Computed values

Calculations on NbTaO$_2$I$_6$ (space group Cm, no. 8) with MACE-MPA-0+D3(BJ) (machine-learned potential) (remark: doubtful: the cell and its end members may not have kept one structure) yield an enthalpy of mixing ΔH$_{mix}$ from the C2/m end members NbOI$_3$ and TaOI$_3$ of -2.532 meV/atom.

Calculations on RbK2NaBr4 (space group P2/m) (-1.5% biaxial strain in the (001) plane) with r²SCAN+D3(BJ)-ATM yield a strain energy of 1.149 meV/atom and a mean in-plane stress σ$_∥$ (positive = tensile) of -0.362 GPa.

With HSE06, we obtain for PtRuCuAl (space group P42/mmc) (remark: doubtful; without LO-TO splitting) a maximum zone-center phonon frequency (no LO-TO splitting) of 370 cm^-1.

With HSE06, we obtain for Ca3Tl3SeS2Cl3 (space group Cm) a calculated min. direct gap of 3.545 eV.

Calculations on CrPbF$_6$ (space group R$\bar{3}$m, no. 166) with PBEsol yield a density of states N(E) averaged over approximately E$_F$ ± 0.2 eV of 0.788 states/eV per atom, a spin polarisation near the Fermi level of 100 %, a Hill-averaged shear modulus G$_H$ of 18.65 GPa, an isotropic Young's modulus in the Voigt–Reuss–Hill (VRH) scheme of 51.23 GPa, an elastic stiffness coefficient c$_{11}$ of 86.36 GPa and an elastic stiffness coefficient c$_{12}$ of 60.63 GPa.

With HSE12s, we obtain for Cu$_2$SrO$_3$ (space group Cmmm, no. 65) a cell volume per atom of 13.1 A^3/atom.

With GLLB-SC, we obtain for chalcopyrite Ga$_{0.5}$Al$_{0.5}$N ((001) plane strained biaxially by -2.25%, remaining dimensions unchanged) a calculated min. direct gap of 5.074 eV.

With HSEsol, we obtain for GeSi$_2$ (space group I4$_1$/amd, no. 141) a calculated VBM–CBM gap of 0.99 eV.